We ran r²SCAN+rVV10 on the reaction HfCp(NMe2)3 → Hf(C5H5)(NMe2)2* + NMe2* (HfCp(NMe2)3 = (cyclopentadienyl)tris(dimethylamido)hafnium) at a full inhibitor layer of benzaldehyde (bound by benzaldehyde → C7H5O* + ½ H2; 2.5 per nm²), less one molecule per cell, on clean Ru(0001) (1.57 nm² cell) and found that its Bader charge on the reacting Ru atom in the transition state is 0.19 e, its Bader charge on the reacting Hf atom in the transition state is 2.27 e and its Bader charge on the reacting N atom in the transition state is -1.06 e.